Simulation summary

Crystal  Symmetry  System  Method  Remark  Result
silver  Fm-3m, cubic  Se_Ag at the ISF on the (111) plane, ΔE = E(site) − E(bulk site)  PBEsol on rescaled r2SCAN geometries (VASP)  not checked against measurements  site energy (1.2 Å from the fault's middle, in hexagonal stacking) -0.088 eV; site energy (3.6 Å from the fault's middle, in cubic stacking) -0.045 eV
GaAs  F-43m  Fe on Ga's site at the intrinsic stacking fault on (111), charge 0, relative to its site in the bulk  PBEsol on rescaled r2SCAN geometries (VASP)  not checked against measurements  site energy (0.4 Å from the fault's middle towards the cation face, in hexagonal stacking) -0.034 eV; site energy (2.9 Å from the fault's middle towards the anion face, in hexagonal stacking) -0.034 eV
gallium antimonide  F-43m, cubic  Sb_Ga at the (110) APB, net charge 0, measured from its energy on the bulk site  r2SCAN (VASP)  not checked against measurements; the reference site may not be converged  site energy (1.0 Å from the fault's middle, beside 1 Ga and 3 Sb) -0.132 eV; site energy (3.3 Å from the fault's middle, beside 4 Sb) -0.073 eV; site energy (5.4 Å from the fault's middle, beside 4 Sb) 0.026 eV
germanium  Fd-3m, cubic  P_Ge at the ISF on the (111) plane, charge state 0, carrier included as in heavily doped material, relative to the bulk site  HSE06 on r2SCAN geometries (VASP)  not checked against measurements; the cell has little or no gap  site energy (0.4 Å from the fault's middle, in hexagonal stacking) -0.043 eV; site energy (2.9 Å from the fault's middle, in hexagonal stacking) -0.022 eV
Ru  P63/mmc  solute Cu on the (0001) surface, unreconstructed, with the A step (close-packed, with a square microfacet), on the vicinal (01-19) surface with terraces 10.5 Å wide on average, between A and B steps in turn, one Cu per 8.1 Å of step, relative to Cu in place of a top-layer Ru atom in the terrace's middle  r2SCAN+rVV10 on rescaled PBEsol geometries  not checked against measurements  site energy (in place of a step-edge Ru atom) -0.37 eV; site energy (in place of a top-layer Ru atom at the step's foot) 0.32 eV; site energy (attached to the step as an adatom, with the extra Ru atom at the bulk's energy) -0.23 eV; site energy (as an adatom on the terrace, with the extra Ru atom at the bulk's energy) 0.65 eV
SiC  P63mc  P on C's site at the triple Shockley stacking fault (5,3) on (0001), 4H polytype, Zhdanov numbers counted towards the Si face, charge +1, relative to its cubic site in the bulk on the polar fault's lower-energy side  PBEsol on rescaled r2SCAN geometries (VASP)  not checked against measurements; uncertain by about 0.01 eV from the potential step across the fault  site energy (0.9 Å from the fault's middle towards the cation face, in cubic stacking) 0.224 eV; site energy (1.6 Å from the fault's middle towards the anion face, in cubic stacking) 0.170 eV; site energy (4.1 Å from the fault's middle towards the anion face, in cubic stacking) 0.107 eV
silicon  Fd-3m, cubic  interstitial platinum at an extrinsic stacking fault (ESF) on the (111) plane, defect charge 0, most favorable bulk site taken as zero  r2SCAN (VASP)  not checked against measurements  site energy (0.0 Å from the fault's middle, beside 6 Si) -0.020 eV; site energy (1.7 Å from the fault's middle, beside 6 Si) -0.213 eV; site energy (3.1 Å from the fault's middle, beside 6 Si) -0.193 eV; site energy (12.6 Å from the fault's middle, beside 6 Si) 0.001 eV
boron arsenide  F-43m, cubic  substitutional Si solute on the B site at a coherent (111) twin boundary, rotation twin, charge state +1, relative to the same bulk site on the lower-energy side of the polar boundary  PBEsol on rescaled r2SCAN geometries (VASP)  not checked against measurements; uncertain by about 0.005 eV from the potential step across the fault  site energy (1.1 Å from the fault's middle towards the anion face, in hexagonal stacking) -0.056 eV; site energy (1.7 Å from the fault's middle towards the cation face, in cubic stacking) -0.008 eV
aluminum  Fm-3m, cubic  substitutional Cd solute on the Al site at a coherent (111) twin boundary, ΔE = E(site) − E(bulk site)  RPBE on rescaled r2SCAN geometries (VASP)  not checked against measurements  site energy (0.0 Å from the fault's middle, in hexagonal stacking) -0.029 eV; site energy (2.3 Å from the fault's middle, in cubic stacking) -0.001 eV
indium phosphide  F-43m, cubic  substitutional Sb solute on the In site at a coherent (111) twin boundary, rotation twin, charge state 0, relative to the same site in the bulk  HSE06 on r2SCAN geometries (VASP)  not checked against measurements  site energy (1.3 Å from the fault's middle towards the anion face, in hexagonal stacking) -0.027 eV; site energy (2.1 Å from the fault's middle towards the cation face, in cubic stacking) -0.070 eV
gallium phosphide  F-43m, cubic  N_P at the ISF on the (111) plane, net charge 0, measured from its energy on the bulk site  r2SCAN (VASP)  not checked against measurements  site energy (0.4 Å from the fault's middle towards the anion face, in hexagonal stacking) 0.033 eV; site energy (2.8 Å from the fault's middle towards the cation face, in hexagonal stacking) 0.023 eV; site energy (3.6 Å from the fault's middle towards the anion face, in cubic stacking) 0.015 eV; site energy (5.9 Å from the fault's middle towards the cation face, in cubic stacking) 0.008 eV; site energy (9.9 Å from the fault's middle towards the anion face, in cubic stacking) 0.001 eV
InAs  F-43m  Cd on In's site at the intrinsic stacking fault on (111), charge -1, relative to its site in the bulk on the polar fault's lower-energy side  HSE06 on r2SCAN geometries (VASP)  not checked against measurements; uncertain by about 0.005 eV from the potential step across the fault  site energy (0.4 Å from the fault's middle towards the cation face, in hexagonal stacking) 0.019 eV; site energy (3.1 Å from the fault's middle towards the anion face, in hexagonal stacking) 0.000 eV